Q: What does MACE-MPA-0 (machine-learned potential) give for Nb₂WSi₆ (space group C222, No. 21)?
A: The shear modulus (VRH average) is 153.3 GPa, the polycrystalline Young's modulus (Hill) is 380.7 GPa and the Poisson's ratio (Voigt–Reuss–Hill average) is 0.242.

Q: What does PET-MAD-S 1.6 (machine-learned potential) give for YCuZn (space group P6̄2m, No. 189)?
A: The shear modulus (VRH average) is 34.35 GPa, the polycrystalline Young's modulus (Hill) is 89.39 GPa, the c11 is 113.4 GPa, the c12 is 41.30 GPa, the c13 is 66.68 GPa and the c33 is 100.1 GPa.

Q: What does PET-OMAD-S (machine-learned potential) give for Zr6Ru2PtSi6 (space group Immm)?
A: The shear modulus (VRH average) is 89.24 GPa, the polycrystalline Young's modulus (Hill) is 224.9 GPa, the frequency of the highest optical mode at Γ in the computed cell is 436.3 1/cm, the enthalpy of mixing ΔH_mix from the Immm end members Zr₂RuSi₂ and Zr₂PtSi₂ is -2.661 meV/atom, the Poisson's ratio (Voigt–Reuss–Hill average) is 0.260 and the longitudinal acoustic velocity (polycrystalline average) is 6.069 km/s.

Q: What does PET-MAD-S 1.6 (machine-learned potential) give for TaMo₅ (space group C2/m, No. 12)?
A: The shear modulus (VRH average) is 92.61 GPa, the polycrystalline Young's modulus (Hill) is 236.4 GPa, the Poisson's ratio (Voigt–Reuss–Hill average) is 0.276, the longitudinal acoustic velocity (polycrystalline average) is 5.129 km/s, the transverse wave speed c_T in a polycrystalline solid is 2.852 km/s and the θ_D from the mean sound velocity is 374.8 K.

Q: What does PET-OMAD-S (machine-learned potential) give for RhAuSn2 (space group P-3m1)?
A: The shear modulus (VRH average) is 35.54 GPa, the polycrystalline Young's modulus (Hill) is 96.38 GPa, the c11 is 138.0 GPa, the c12 is 97.43 GPa, the c13 is 80.60 GPa and the c33 is 221.6 GPa.

Task: estimate the r2SCAN result for RbNbCl6 (space group R-3).
Answer: shear modulus (VRH average) 7.46 GPa, polycrystalline Young's modulus (Hill) 18.85 GPa, c11 21.82 GPa, c12 7.83 GPa, c13 7.66 GPa and c33 30.80 GPa

Task: estimate the PET-OMat-S+D3(BJ) (machine-learned potential) result for Al2S3 (space group Cmc21).
Answer: shear modulus (VRH average) 28.04 GPa, polycrystalline Young's modulus (Hill) 70.02 GPa and Poisson's ratio (Voigt–Reuss–Hill average) 0.249

Q: What does PET-MAD-S 1.6 (machine-learned potential) give for CsMgBi (space group P4/nmm, No. 129)?
A: The shear modulus (VRH average) is 11.92 GPa, the polycrystalline Young's modulus (Hill) is 29.28 GPa, the c11 is 41.67 GPa, the c12 is 5.64 GPa, the c13 is 10.50 GPa and the c33 is 26.54 GPa.

Q: What does MACE-MPA-0 (machine-learned potential) give for TiW₅PtAl (space group Pmm2, No. 25)?
A: The shear modulus (VRH average) is 119.4 GPa, the polycrystalline Young's modulus (Hill) is 315.5 GPa, the frequency of the highest optical mode at Γ in the computed cell is 339.2 1/cm, the Poisson's ratio (Voigt–Reuss–Hill average) is 0.321, the longitudinal acoustic velocity (polycrystalline average) is 5.373 km/s and the transverse wave speed c_T in a polycrystalline solid is 2.756 km/s.

Q: What does MACE-MPA-0 (machine-learned potential) give for Si₁₃C (space group Imm2, No. 44)?
A: The shear modulus (VRH average) is 45.23 GPa, the polycrystalline Young's modulus (Hill) is 113.6 GPa, the Poisson's ratio (Voigt–Reuss–Hill average) is 0.256 and the Vickers hardness predicted by an empirical model is 6.829 GPa.

Task: estimate the MACE-MPA-0 (machine-learned potential) result for Pd₃Sb₂ (space group Ibam, No. 72).
Answer: shear modulus (VRH average) 23.96 GPa, polycrystalline Young's modulus (Hill) 66.57 GPa, Poisson's ratio (Voigt–Reuss–Hill average) 0.390, longitudinal acoustic velocity (polycrystalline average) 3.705 km/s, transverse wave speed c_T in a polycrystalline solid 1.576 km/s and θ_D from the mean sound velocity 197.5 K

Q: What does PET-OMAD-S (machine-learned potential) give for Zn₃Hg₅Se₄Te₄ (space group P1, No. 1)?
A: The shear modulus (VRH average) is 16.29 GPa, the polycrystalline Young's modulus (Hill) is 43.58 GPa, the frequency of the highest optical mode at Γ in the computed cell is 207.6 1/cm, the enthalpy of mixing ΔH_mix from the I4̄2m end members Hg₂SeTe and Zn₂SeTe is 10.32 meV/atom, the Poisson's ratio (Voigt–Reuss–Hill average) is 0.338 and the longitudinal acoustic velocity (polycrystalline average) is 3.022 km/s.